Te2S (space group P21) by r²SCAN+rVV10 -> formation energy per atom 0.0 eV per atom
CoRhZrTe6 (cobalt rhodium zirconium telluride) (space group P21/m) by r²SCAN+rVV10 -> formation energy per atom -0.5 eV per atom
PdNbO4 (palladium niobium oxide) (space group P2/c) by r2SCAN -> formation energy per atom -1.8 eV per atom
CaCoTeO5 (space group C2/c) by r²SCAN+U -> formation energy per atom -1.9 eV per atom
Y-Rh-Au-Hg compound Y2Rh3AuHg2 (space group Pm) by r²SCAN+rVV10 -> formation energy per atom -0.6 eV per atom
Ba2Sr3Ga3Pa3TiO18 (space group P3) by r2SCAN -> formation energy per atom -3.1 eV per atom
BiPa2S6 (bismuth protactinium sulfide) (space group C2/m) by r²SCAN+rVV10 -> formation energy per atom -1.4 eV per atom
Y8Si (space group Pbcm) by r2SCAN -> formation energy per atom -0.2 eV per atom
Mg15Mo4O21 (magnesium molybdenum oxide) (space group P63/mcm) by r²SCAN+U -> formation energy per atom -2.7 eV per atom
Mn-Fe-Pd compound MnFe2Pd (space group P4/nmm) by r2SCAN -> formation energy per atom -0.2 eV per atom
SrNbO2 (strontium niobium oxide) (space group P-1) by r2SCAN -> formation energy per atom -2.6 eV per atom
CaCuMgVSe4 (space group R3m) by r2SCAN -> formation energy per atom -1.2 eV per atom
SiB20P20 (space group I-4m2) by r2SCAN -> formation energy per atom -0.5 eV per atom
La5Fe2Nb2Si2N7 (space group I4/mmm) by r2SCAN -> formation energy per atom -1.2 eV per atom
ZrNbMoN5 (zirconium niobium molybdenum nitride) (space group P-1), ISPIN = 1 by r2SCAN -> formation energy per atom -0.9 eV per atom
Ni2GeS4 (space group Pnma) by r²SCAN+rVV10 -> formation energy per atom -0.5 eV per atom